First-principles data

HSE06 predicts that vanadium (V, which isn't a vacancy) on Sn's site in α-SnO (P4/nmm) (remark: a charge may not be stable; this method missed its lab check) has a highest stable defect charge state of 1 e and a lowest thermodynamically stable charge state of 0.00 e.
r²SCAN with HSE06 band edges gives a nickel atom occupying an yttrium lattice site (Ni<sub>Y</sub>) in YAG (yttrium aluminium garnet) (remark: a further charge may be stable; this method missed its lab check) a highest stable defect charge state of 2 e and a lowest thermodynamically stable charge state of -2 e.
HSE06 predicts that the platinum interstitial (Pt<sub>i</sub>) in magnesium cadmium telluride (Mg<sub>3</sub>CdTe<sub>4</sub>) (P-43m, cubic) (ordered alloy) (remark: a lower state may be missing; a charge may not be stable; this method missed its lab check) has a highest stable defect charge state of 2 e.
HSE06 predicts that Te on P's site in zinc-blende GaP (F-43m) (remark: this method missed its lab check) has a highest stable defect charge state of 1 e and a lowest thermodynamically stable charge state of 0.00 e.
HSE06 gives Gd on Zn's site in zinc-blende ZnSe (F-43m) (remark: this method missed its lab check) a highest stable defect charge state of 1 e and a lowest thermodynamically stable charge state of 0.00 e.
DD-RSH-CAM gives a carbon atom occupying an arsenic lattice site (C<sub>As</sub>) in indium aluminum arsenide (InAl<sub>3</sub>As<sub>4</sub>) (P-43m, cubic) (ordered alloy) (remark: this method missed its lab check) a highest stable defect charge state of 0.00 e and a lowest thermodynamically stable charge state of -1 e.
HSE06 gives a rhodium atom occupying an aluminum lattice site (Rh<sub>Al</sub>) in Al<sub>4</sub>Sb<sub>3</sub>As (P-43m, cubic) (ordered alloy) (remark: a lower state may be missing) a highest stable defect charge state of 1 e.
HSE06 predicts that Rh on Mg's site in MgZnSe2 (P-4m2) (an ordered alloy) (remark: a charge may not be stable) has a highest stable defect charge state of 2 e.
DD-RSH-CAM predicts that a manganese atom occupying an indium lattice site (Mn<sub>In</sub>) in indium aluminum phosphide (InAl<sub>3</sub>P<sub>4</sub>) (P-43m, cubic) (ordered alloy) (remark: this method missed its lab check) has a highest stable defect charge state of 1 e and a lowest thermodynamically stable charge state of -1 e.
r²SCAN with HSE06 band edges predicts that a potassium atom occupying a scandium lattice site (K<sub>Sc</sub>) in scandium aluminum nitride (ScAl<sub>7</sub>N<sub>8</sub>) (Cm, monoclinic) (ordered alloy) (remark: a further charge may be stable) has a highest stable defect charge state of 0.00 e and a lowest thermodynamically stable charge state of -2 e.
DD-RSH-CAM predicts that a scandium atom occupying a cadmium lattice site (Sc<sub>Cd</sub>) in cubic cadmium monosulfide (F-43m, cubic) (remark: a further charge may be stable; this method missed its lab check) has a highest stable defect charge state of 1 e and a lowest thermodynamically stable charge state of 0.00 e.
r²SCAN with HSE06 band edges predicts that a germanium atom occupying an arsenic lattice site (Ge<sub>As</sub>) in luzonite-type Ga<sub>3</sub>AlAs<sub>4</sub> (ordered alloy) (remark: this method missed its lab check) has a highest stable defect charge state of 0.00 e and a lowest thermodynamically stable charge state of -1 e.